When diethylzinc adsorbed on a full inhibitor layer of aniline (bound by aniline → C6H6N* + ½ H2; 2.6 per nm²) on clean Mo(110) surface (1.54 nm² of surface per supercell) is calculated with r2SCAN+rVV10, the d_min(Zn_molecule–C_inhibitor) is 3.06 Å, the z-position of the precursor Zn relative to the top heavy atom of the undisturbed layer is 2.8 Å and the net Bader charge on the adsorbed molecule is -0.02 e.

We ran PBE0-D4//rev-vdW-DF2 on solid Co(nbd)(C5H5) (molecular crystal, SG C2/c, 8 f.u./primitive cell, disordered structure treated as ordered) (remark: the same calculation in rev-vdW-DF2 missed its lab check on differences between like compounds) and found that its static-lattice sublimation energy is 78.6 kJ mol⁻¹, its latent heat of sublimation at 298 K, estimated by subtracting 2RT from the static energy is 73.6 kJ mol⁻¹ and its dispersion component (D4) of the static energy of sublimation is 88.0 kJ mol⁻¹.

We ran r2SCAN+rVV10 on a pseudomorphically strained Re thin film on an adsorbate-free cubic TaN(100) substrate and found that its epitaxial strain relative to bcc (100) at the same volume per atom (positive = tensile) is 0.7 %.

We ran rev-vdW-DF2//r2SCAN+rVV10 on SiH(NMe2)3 adsorbed on Ge(100)-(2×1), with one H on each dimer atom (associative (non-dissociative) adsorption at 0.78 nm⁻²) (remark: not checked against measurements) and found that its adsorption energy E_ads (negative = exothermic) is -0.54 eV.

We ran PBE0-D3(BJ)/SMD//B3LYP-D4 on the aqueous reaction HF + GeH2(OH)(GeH3) → H2O + GeH2F(GeH3) (undissociated molecules at 1 mol/L in pure water, no explicit solvent) (remark: checked against only a few measurements; the continuum hydrates HF too weakly) and found that its G(products) − G(reactants) at 25 °C is -31.3 kJ mol⁻¹.

We ran PBEsol on rescaled r2SCAN geometries on a free-standing (110) nanofilm (thickness 1.17 nm) of tantalum metal (Im-3m) (slab of 5 atomic layers, ordered Cl adlayer (6.5 atoms/nm²) on the top surface, 300 K, transport along [001]) (remark: not checked against measurements) and found that its G_ball/W (ΔEF = -0.2 eV) is 22.4 G₀/nm, its G_ball/W (ΔEF = -0.1 eV) is 22.3 G₀/nm, its G_ball/W (ΔEF = +0.1 eV) is 20.6 G₀/nm and its G_ball/W (ΔEF = +0.2 eV) is 19.8 G₀/nm.

We ran scalar-relativistic Hartree-Fock on a pair of neutral Cr and Ta atoms in vacuum (pair energy minus the sum of the isolated-atom energies, lowest state found) (remark: not checked against measurements; lacks spin-orbit coupling, which matters here) and found that its interaction energy at a separation of 1 Å is 127.6 eV, its interaction energy at a separation of 1.1 Å is 77.94 eV, its interaction energy at a separation of 1.2 Å is 48.52 eV, its interaction energy at a separation of 1.3 Å is 31.03 eV, its interaction energy at a separation of 1.4 Å is 20.48 eV and its interaction energy at a separation of 1.5 Å is 13.83 eV.

We ran HSE06-D3(BJ)//r2SCAN+rVV10 with a ωB97M-V cluster correction on the reaction Sn (second layer) + Si (top layer) → Sn (top layer) + Si (second layer) (direct exchange between the top two layers; the two bonded atoms swap places directly, with no adatom or vacancy to help) on H-terminated Si(001)-(2×1) under +1.5% in-plane strain (slab model with a 2.44 nm² lateral cell) (remark: not checked against measurements) and found that its reaction energy ΔE is 0.15 eV.

When the reaction O-H* + Ru(EtCp)(dmpd) → O-Ru(EtCp)* + Hdmpd (Ru(EtCp)(dmpd) = (2,4-dimethylpentadienyl)(ethylcyclopentadienyl)ruthenium) at a full inhibitor layer of acetic acid (bound by AcOH + OH* → C2H3O2* + H2O; 3.4 per nm²) on amorphous SiO2 with 4.1 OH per nm² (1.45 nm² cell) is calculated with r2SCAN+rVV10 (remark: not checked against measurements; from a constrained structure, not a true saddle; one patch of a glass that a learned potential made; the slab has a lower form), the transition-state energy referenced to the reactants at infinite separation is 1.03 eV and the shift of the transition-state energy by the inhibitor, inhibited less uninhibited surface, each at its best site is 1.58 eV.

When an antimony-on-arsenic substitution in aluminum arsenide (uncharged defects at 1E20/cm3, 300 K, relaxation-time approx.) is calculated with r2SCAN + T-matrix and Boltzmann transport (remark: this method missed its lab check), the 50% accumulation frequency of the lattice thermal conductivity is 1.9 THz and the MFP below which phonons contribute 50% of the lattice thermal conductivity is 270 nm.

When PdAl(100) (P2_13) (outer planes as cut: AlPd/AlPd/Pd/Al at depths of 0.0/1.0/2.4/2.5 Å) is calculated with optB88-vdW//rev-vdW-DF2 (remark: not checked against measurements), the vacuum work function is 4.5 eV.

We ran r2SCAN + spin-orbit coupling + Boltzmann transport with a constant mean free path on delafossite palladium cobaltate (structure optimized with r2SCAN) (remark: not checked against measurements) and found that its orbital MR (B ⊥ I, Bλ = 100 T nm, three-axis average) is 0.17 %, its orbital MR (B ⊥ I, Bλ = 1000 T nm, three-axis average) is 13 %, its ordinary (orbital) longitudinal magnetoresistance averaged over three axes at a field–mean-free-path product of 100 T nm is 0.012 % and its ordinary (orbital) longitudinal magnetoresistance averaged over three axes at a field–mean-free-path product of 1000 T nm is 0.78 %.

We ran r2SCAN+rVV10 on a 3-monolayer-thick WS2 film stacked as AbA BaB AbA (stacking sequence read from the bottom up, capital letters denote anions) and found that its vertical distance between the adjacent surface atomic planes of layers 1 and 2, counted from the bottom is 3.132 Å and its vertical distance between the adjacent surface atomic planes of layers 2 and 3, counted from the bottom is 3.132 Å.

We ran harmonic transition-state theory on rev-vdW-DF2 on the dissociation of adsorbed CH3C(CH3)O into adsorbed CH3C(CH2)O and H on Ru(0001) (remark: this method missed its lab check on barriers) and found that its lg(k_fwd/s⁻¹) at 200 °C is 10.6, its lg(k_fwd/s⁻¹) at 300 °C is 11.0, its lg(k_fwd/s⁻¹) at 400 °C is 11.3, its common logarithm of the rate constant of the back reaction in s⁻¹ per site, at 300 °C and unit coverages is 4.8 and its log10 of the reactive uptake coefficient per gas-surface collision at T = 300 °C is 0.0.

When gaseous BH(CF3) (name: hydrido(trifluoromethyl)boron) is calculated with ωB97M-V//ωB97X-D3(BJ) (remark: not checked against measurements; a ground state's spin is unsure), the EA_adiab is 1.20 eV.

We ran DFT (r2SCAN) on polar orthorhombic (Pca21) Hf0.5Zr0.5O2 with uncompensated vacancies on 1.56% of the O sites (stress-free, one quasi-random Hf16Zr16O63 cell, uniform polarization reversal through the tetragonal structure) (remark: not checked against measurements) and found that its activation barrier for ferroelectric switching is 59.9 meV per formula unit, its ΔE between final and initial polarization states, E_final − E_initial, with dopants kept on their original sites is -0.3 meV per formula unit and its ferroelectric polarization Ps along c, half of the total reversal 2P_s is 52.7 μC/cm².

When the first transition state in the aqueous cleavage of the Si-Si bond of SiF-Si across the dimer of a nine-atom cage cut from Si(100) and capped with H (a cluster model of silicon) by HF (3 further explicit waters, etchant at 1 mol/L, associative path; at this point: Si-F forms and H transfer) is calculated with B3LYP-D4/C-PCM, the Si–Si_LG distance (LG: leaving group) is 2.368 Å, the modulus of the imaginary frequency ωi is 134 cm⁻¹, the length of the forming Si–F bond is 2.138 Å and the angle between the incoming and leaving groups at the reaction center is 82 deg.

When P segregated at the Σ9 (114)[1-10] symmetric tilt grain boundary in fcc Rh (solute at the most compressed Rh site of the GB, 1 atom per 1.23 nm²) is calculated with DFT (r2SCAN) (remark: this method missed its lab check), the energy change on moving the solute from a substitutional site in bulk Rh to the segregation site is -0.60 eV.

We ran hybrid DFT (HSE06) on a niobium-on-titanium substitution in ordered PbZr0.5Ti0.5O3 (R3m) (Δμi = 0 for all elements, relative to the elemental phases) (remark: a hybrid suits this metal reservoir poorly; not checked against measurements) and found that its formation energy (EF = Eg/2) is 0.44 eV, its favored charge state for the Fermi level at the gap center is 1 e and its charge-state +1 formation energy (EF at the VB maximum) is -1.53 eV.

We ran PBE0-D3(BJ)//ωB97X-D3(BJ) on dissociative electron attachment to gas-phase In(O2CH)3 forming O2CH⁻ and In(O2CH)2 (remark: not checked against measurements) and found that its thermochemical threshold at 0 K is 0.59 eV.

We ran ωB97M-V//ωB97X-D3(BJ) on the gas-phase reaction Co(CO)⁻ → Co⁻ + CO (remark: not checked against measurements; unsure, as CCSD(T) disagrees; spin-contaminated) and found that its fragmentation energy at 0 K is 0.61 eV.

We ran ωB97X-D3(BJ) on the product complex of the gas-phase reaction Si(CH3)3(NHSi(CH3)3) + Si(OH)3(Si(OH)3) → Si(CH3)3(Si(OH)3) + Si(CH3)3(NHSi(OH)3) (singlet; second reactant: a molecular model of an oxygen vacancy, which is an Si-Si bond; surface modeled: silica) and found that its Si-N bond distance (bond that forms during the reaction) is 1.70 Å and its bond order (Mayer) of the Si–N bond formed on going from reactants to products is 1.17.

We ran transition-state theory on HSE06-D3(BJ)//r2SCAN+rVV10 on the reaction [C4H11O3Si]* + Mo(CO)6 → [C4H11O3Si]Mo(CO)5* + CO at a full inhibitor layer of butyltrihydroxysilane (bound by Si(nBu)(OH)3 + OH* → SiC4H11O3* + H2O; 3.6 per nm²), less one molecule per cell, on OH-terminated amorphous Al2O3 (7.2 OH nm⁻²) (1.11 nm² surface unit cell, gas-phase pressure of 10 Pa) (remark: not checked against measurements; one patch of a glass that a learned potential made; the reference layer relaxed to a lower form; the slab has a lower form; with estimated vibrations) and found that its log10 of the net rate per site in s⁻¹ at 150 °C, for this reaction in the absence of competing ones is -8.3, its log10 of the net rate per site in s⁻¹ at 250 °C, for this reaction in the absence of competing ones is -6.7 and its log10 of the net rate per site in s⁻¹ at 350 °C, for this reaction in the absence of competing ones is -5.6.

We ran PBEsol on rescaled r2SCAN geometries on a free-standing (11-20) nanofilm (thickness 0.65 nm) of palladium silicide (P-62m) (thickness: 10 atomic layers, non-equivalent faces, top termination: Pd, cut 0.44 Å above the next Pd layer, T = 300 K, J ∥ [0001]) (remark: not checked against measurements) and found that its G_ball/W (ΔEF = -0.2 eV) is 5.20 G₀/nm, its G_ball/W (ΔEF = -0.1 eV) is 5.23 G₀/nm, its G_ball/W (ΔEF = +0.1 eV) is 4.21 G₀/nm and its G_ball/W (ΔEF = +0.2 eV) is 3.85 G₀/nm.